Simulation summary

At the PBEsol level, hexagonal rhenium diboride (space group P6₃/mmc) shows an enthalpy of formation of -0.47 eV/atom.